Calculated properties

Q: What does r2SCAN give for Ta5B6 on ZnO(10-10)?
A: The interface energy E_int is 1.96 J/m^2.